Computed values

When CF$_3$ on Rh(111) with 4.0 preadsorbed N atoms per nm² (1.01 nm² surface supercell) is calculated with rev-vdW-DF2, the shortest bond from adsorbate C to surface Rh is 2.05 Å and the longest F-C bond length within the adsorbate is 1.37 Å.